DFT results

## Si3N4(0001) (β phase, NH2: 6.0 nm⁻², NH: 6.0 nm⁻²), N atom (in Cl3H2NTa; bonded to 2 H and Ta) of the adsorbed product of the step N-TaCl4* + NH3 → N-TaCl3(NH2)* + HCl (earlier: TaCl5 binds at N-H and loses Cl as HCl), adsorbate coverage of 0.67 per nm²
PBEsol ΔSCF on r2SCAN+rVV10 geometries results
remark: its lab check passed, but had no case like this; the product may have lower forms
N 1s core-level binding energy (CLBE, from the surface's pre-adsorption vacuum level, aligned to one measured peak): 401.57 eV
N 1s chemical shift referenced to the substrate's own N 1s line: 1.02 eV